When the reaction Zr* + 4 F* + THF(g) → Zr vacancy + ZrF4(THF)(g) at a top Zr atom (originally bonded to already come out onto the surface, 6.4 Å from its site, and has 6 F) on fluorinated (-111)-oriented slab of monoclinic ZrO2 with 18.0 × 10¹⁴ fluorine atoms per cm² (in a rebuilt form of the surface, 1.33 nm² cell) is calculated with r2SCAN+rVV10 (remark: not checked against measurements; the surface has many rebuilt forms, and lower ones may exist; the surface is metastable, as it has a lower form), the ΔE_overall per atom removed is 1.48 eV.